bilayer Nb2PdTe6 by r2SCAN+rVV10 (remark: this method failed a lab check: work of separation) -> ideal work of separation 0.363 J/m2
MoP(10-10) (P-6m2)/BaHI(001) (P4/nmm) by r2SCAN+rVV10 -> d_min (film–substrate) 3.36 Å, interface dipole barrier 0.201 eV
Ni(001) on ZrSiO4(101) (zircon structure) by r2SCAN+rVV10 with HSE06 band edges -> Ec − EF at the interface 2.82 eV
PbTiO3/CaHf0.25Sn0.75O3 heterojunction grown on LSAT(001) by a dielectric-dependent hybrid + SOC -> valence-band offset (PbTiO3 minus CaHf0.25Sn0.75O3) 1.94 eV, calculated band gap Eg of PbTiO3 2.30 eV, calculated band gap Eg of CaHf0.25Sn0.75O3 6.00 eV
ScAl3(111) (Pm-3m)/InF3(01-12) (R-3c) by r2SCAN+rVV10 -> d_min (film–substrate) 1.83 Å, interface dipole barrier -0.0555 eV
Hf10NiSnSb4(211) [I422, #97], no spin by r²SCAN -> surface energy 1.65 J/m2
WC(10-10) (P-6m2)/CuAlO2(01-12) (R-3m) stack by r2SCAN+rVV10 with HSE06 band edges (remark: this method failed a lab check: a barrier's change between two metals on one substrate) -> Ec − EF at the interface 2.32 eV, EF − Ev at the interface 1.18 eV
Cr2AlC(10-10) (P6_3/mmc)/LiZnP(110) (F-43m) by r2SCAN+rVV10 -> d_min (film–substrate) 2.08 Å, interface dipole barrier 0.798 eV
SrPtIn2 [Cmcm, #63] by r²SCAN -> cell volume per atom 24.6 Å3/atom
F-43m CuBr(100) on I-4 Cu2ZnSnS4(100) by r2SCAN+rVV10 -> d_min (film–substrate) 2.18 Å
Fm-3m Ar(100) on P21/c TaON(100) by r2SCAN+rVV10 with HSE06 band edges -> valence-band offset (Ar minus TaON) -3.47 eV, conduction-band offset (Ar minus TaON) 3.87 eV
YOF(0001) (R-3m)/PbTi3O7(001) (P2_1/m) by r2SCAN+rVV10 -> work of separation W_sep 1.21 J/m2, d_min (film–substrate) 2.00 Å, interface dipole barrier -0.477 eV